Simulation summary

r2SCAN gives In3O2F5 in Pnma an elastic constant (C11) of 246 GPa, an elastic constant (C12) of 78.9 GPa, an elastic constant (C13) of 102 GPa, an elastic constant (C22) of 172 GPa, an elastic constant (C23) of 76.9 GPa and an elastic constant (C33) of 196 GPa.

r2SCAN predicts that In6Pd4Ca in I-42m has an elastic constant (C11) of 131 GPa, an elastic constant (C12) of 57.0 GPa, an elastic constant (C13) of 62.7 GPa, an elastic constant (C33) of 145 GPa, an elastic constant (C44) of 28.0 GPa and an elastic constant (C66) of 22.0 GPa.

r2SCAN predicts that Sc4HfZr in C2/c has an elastic constant (C44) of 29.3 GPa, an elastic constant (C55) of 40.7 GPa, an elastic constant (C66) of 29.9 GPa, an elastic constant (C15) of -0.1 GPa, an elastic constant (C25) of 0.0 GPa and an elastic constant (C35) of 0.1 GPa.

r2SCAN gives MgPd6As4 in P-6m2 an elastic constant (C11) of 180 GPa, an elastic constant (C12) of 129 GPa, an elastic constant (C13) of 116 GPa, an elastic constant (C33) of 152 GPa and an elastic constant (C44) of 7.0 GPa.

r2SCAN gives SrAu3Al2 in Pnma an elastic constant (C44) of 31.3 GPa, an elastic constant (C55) of 23.4 GPa and an elastic constant (C66) of 35.4 GPa.

r2SCAN gives Ga3ZnAs4 in I-42m an elastic constant (C11) of 95.8 GPa, an elastic constant (C12) of 56.0 GPa, an elastic constant (C13) of 57.1 GPa, an elastic constant (C33) of 94.5 GPa, an elastic constant (C44) of 40.5 GPa and an elastic constant (C66) of 37.4 GPa.

r2SCAN gives Ga2AuCa5 in I4/mcm an elastic constant (C11) of 39.9 GPa, an elastic constant (C12) of 38.2 GPa, an elastic constant (C13) of 32.5 GPa, an elastic constant (C33) of 38.5 GPa, an elastic constant (C44) of 14.4 GPa and an elastic constant (C66) of 23.5 GPa.

r2SCAN+rVV10 predicts that C6H4CaN2O5 in P21/c has an elastic constant (C11) of 61.4 GPa, an elastic constant (C12) of 10.6 GPa, an elastic constant (C13) of 20.2 GPa, an elastic constant (C22) of 62.9 GPa, an elastic constant (C23) of 28.5 GPa and an elastic constant (C33) of 83.6 GPa.

r2SCAN gives GaZn4Sc5 in P4/mmm an elastic constant (C11) of 119 GPa, an elastic constant (C12) of 64.5 GPa, an elastic constant (C13) of 65.9 GPa, an elastic constant (C33) of 119 GPa, an elastic constant (C44) of 77.4 GPa and an elastic constant (C66) of 76.5 GPa.

r2SCAN+rVV10 predicts that AuLa5S4 in C2/m has an elastic constant (C46) of -11.3 GPa.

r2SCAN+rVV10 predicts that In5TlSe7 in P21/m has an elastic constant (C44) of 27.1 GPa, an elastic constant (C55) of 16.0 GPa, an elastic constant (C66) of 26.9 GPa, an elastic constant (C15) of 1.6 GPa, an elastic constant (C25) of 2.3 GPa and an elastic constant (C35) of 0.1 GPa.

r2SCAN predicts that ZnPd7P2 in I4/mmm has an elastic constant (C11) of 240 GPa, an elastic constant (C12) of 154 GPa, an elastic constant (C13) of 127 GPa, an elastic constant (C33) of 250 GPa, an elastic constant (C44) of 44.1 GPa and an elastic constant (C66) of 72.4 GPa.

r2SCAN predicts that Pt3Ca2Si in R-3m has an elastic constant (C11) of 240 GPa, an elastic constant (C12) of 80.8 GPa, an elastic constant (C13) of 86.2 GPa, an elastic constant (C33) of 236 GPa, an elastic constant (C44) of 33.8 GPa and an elastic constant (C14) of 0.9 GPa.

r2SCAN+rVV10 gives C6H11O5N in P1 an elastic constant (C24) of -3.6 GPa, an elastic constant (C25) of -0.2 GPa, an elastic constant (C26) of -2.7 GPa, an elastic constant (C34) of 1.6 GPa, an elastic constant (C35) of 2.5 GPa and an elastic constant (C36) of 3.1 GPa.

r2SCAN+rVV10 gives Bi6Y5Ba in C2/m an elastic constant (C46) of 19.0 GPa.

r2SCAN predicts that Zn2Mg4Y in Cmmm has an elastic constant (C44) of 49.1 GPa, an elastic constant (C55) of 54.8 GPa and an elastic constant (C66) of 28.4 GPa.